Calculated properties

Within HSE06 hybrid DFT, a (010) slab of ordered Mg0.25Zn0.75S0.25Se0.75 (#8) (8.0-Å-thick slab) is found to have a theoretical E_gap of 3.37 eV.

Within HSE06 hybrid DFT, the (100) surface of In2Se5 (I4/m) (7.3 Å film) is found to have a theoretical E_gap of 2.73 eV.

A (100) slab of Ni6SnTe2 (#107) (5.6-Å-thick slab) was studied in HSE06 hybrid DFT, where its theoretical E_gap equals 0.00 eV.

Within TASK, MgLaPdSi2 (#119) is found to have a theoretical E_gap of 0.00 eV.

Within HISS, a (11-20) slab of SrNiCuSi (#187) (10.1-Å-thick slab) is found to have a theoretical E_gap of 0.00 eV.

Within r2SCAN meta-GGA, TbTlSe2 (#166) is found to have a theoretical E_gap of 0.00 eV.

A (110)-oriented slab of Hf2NbGa (approx. thickness 7 Å, In instead of the outermost Ga) was studied in v2-sregTM, where its theoretical E_gap equals 0.00 eV.

The (101) surface of Ca5Ag (P4/mmm) (11.0 Å film) was studied in HSE06 hybrid DFT, where its theoretical E_gap equals 0.00 eV.